Within Boltzmann equation in PET-MAD, on a structure that the potential relaxed and DFT didn't, TiPtCdCuO6 [P222_1] (temperature: 300) is found to have a coherence (tunnelling) conductivity normalised to total κL at 300 K (BTE, MLIP force constants) of 11.54 %, a relative weight of the four-phonon channel in the scattering of phonons that carry heat, from MLIP-based Boltzmann transport at 300 K of 10.5 %, a κ-weighted median phonon MFP (MLIP, BTE, 300 K) of 20.2 nm, a lattice thermal conductivity along the a axis at 300 K from the Boltzmann transport equation with a machine learning interatomic potential of 8.17 W/(m K), a b-axis lattice thermal conductivity at 300 K (machine-learned interatomic potential, phonon BTE) of 2.98 W/(m K) and a phonon thermal conductivity along the c axis at 300 K from the BTE with an ML potential of 6.13 W/(m K).